DFT results

formula; space group; functional; Au quadrupolar coupling constant C_Q (absolute value) [MHz]; highest zero-field quadrupole resonance frequency of the Au nuclei [MHz]
Hf4CuAu; P4/mmm; r2SCAN meta-GGA; 278; 139